{"compound": "PtMnS4", "space_group": "C2/m", "method": "r²SCAN", "fastest magnon speed [km/s]": 15}